Simulation summary

Li2PdO2 (Immm) was studied in DFT-r2SCAN, where its max. phonon frequency equals 675 1/cm, its highest zone-centre LO frequency equals 675 1/cm, its average phonon frequency equals 376 1/cm, its Θ$_D$ from the first moment of the phonon DOS equals 721 K, its maximum phonon gap width Δω$_{max}$ equals 0 1/cm and its zero-point energy equals 69.9 meV atom⁻¹. Within r²SCAN+rVV10, Ba$_2$Cu$_2$Te$_2$S (C2/m) is found to have a max. phonon frequency of 278 1/cm, a highest zone-centre LO frequency of 278 1/cm, an average phonon frequency of 110 1/cm, a Θ$_D$ from the first moment of the phonon DOS of 211 K, a maximum phonon gap width Δω$_{max}$ of 66 1/cm and a zero-point energy of 20.5 meV atom⁻¹.